Computed values

PET-MAD-S 1.6 (machine-learned potential) predicts that monoclinic KSc2AgSe4 (potassium scandium silver selenide) (#10) has a ΔH_f of -1.53 eV atom⁻¹.

PBE gives tetragonal Y2MnFeO6 (yttrium manganese iron oxide) (#123) a ΔH_f of -2.32 eV atom⁻¹.

r2SCAN gives hexagonal AlC4SiTi6 (#187) (remark: doubtful: it includes the strain energy of another functional's geometry) a ΔH_f of -0.93 eV atom⁻¹.

LAK predicts that orthorhombic MoSb2 (molybdenum antimonide) (#58) (remark: doubtful: it includes the strain energy of another functional's geometry) has a ΔH_f of 0.25 eV atom⁻¹.

MACE-MPA-0 (machine-learned potential) gives rhombohedral Sr2HgGa2O6 (strontium mercury gallium oxide) (#166) a ΔH_f of -1.82 eV atom⁻¹.

PBE predicts that trigonal ScAlSb2 (scandium aluminum antimonide) (#156) has a ΔH_f of -0.26 eV atom⁻¹.

PBE+D3(BJ) predicts that NbWMo2S8 (Cm) has a ΔH_f of -1.04 eV atom⁻¹.

r2SCAN predicts that orthorhombic magnesium aluminium oxide (MgAl2O4) (#74) (remark: doubtful: it includes the strain energy of another functional's geometry) has a ΔH_f of -3.28 eV atom⁻¹. In experiments on MgAl2O4 (spinel, Fd-3m), the formation enthalpy is -2299.3 kJ/mol, or -3.4044 eV/atom (298 K).

PBE gives hexagonal barium zirconium trisulfide (BaZrS3) (#194) a ΔH_f of -1.80 eV atom⁻¹.

PET-MAD-S 1.6 (machine-learned potential) gives cubic AlCu intermetallic (#221) a ΔH_f of -0.18 eV atom⁻¹. When AlCu (C2/m) is measured, the formation enthalpy is -9.8 kcal/mol (298 K).

PET-MAD-S 1.6 (machine-learned potential) predicts that tetragonal YInN2 (yttrium indium nitride) (#123) has a ΔH_f of -0.96 eV atom⁻¹.

PBE predicts that rhombohedral BGaP2 (#160) has a ΔH_f of -0.15 eV atom⁻¹.

PBE gives orthorhombic ordered Sr3Si0.5Ge0.5O (#51) (Pmma ordering, 67% unlike pairs) a ΔH_f of -1.37 eV atom⁻¹.

r2SCAN gives orthorhombic GeO4Te (#65) (remark: doubtful: it includes the strain energy of another functional's geometry) a ΔH_f of -1.20 eV atom⁻¹.

optB88-vdW predicts that monoclinic CoNi2Mn intermetallic (#10) (remark: doubtful: it includes the strain energy of another functional's geometry) has a ΔH_f of 0.04 eV atom⁻¹.

vdW-DF-C09 gives rhombohedral ordered In1.5Ga0.5NAs (#160) a ΔH_f of -0.02 eV atom⁻¹.